DFT results

Q: What does r²SCAN give for the (101) surface of ScAsS [P4/nmm, tetragonal]?
A: The electron work function is 5.20 eV.

Task: estimate the r²SCAN result for the (211) surface of intermetallic WCr₂ [I4/mmm, tetragonal] (spin polarisation off).
Answer: electron work function 4.24 eV

Task: estimate the r2SCAN+rVV10 result for the (130) surface of zirconium gallium oxide Zr₃GaO [Cmcm, orthorhombic].
Answer: electron work function 3.84 eV

Task: estimate the r²SCAN result for the (001) surface of Hf3As [C2/c].
Answer: electron work function 3.37 eV

Task: estimate the r²SCAN result for the (101̄7) surface of intermetallic Mg₆Al₇ [R3̄m, rhombohedral].
Answer: electron work function 3.82 eV

Task: estimate the r²SCAN result for the (131) surface of Sc₆SiS₅ [C2/m, monoclinic].
Answer: electron work function 2.98 eV

Task: estimate the r2SCAN+rVV10 result for the (110) surface of V5Ge3 [I4/mcm].
Answer: electron work function 4.81 eV

Task: estimate the r²SCAN result for the (01-12) surface of TiRhZn [P-3m1].
Answer: electron work function 4.40 eV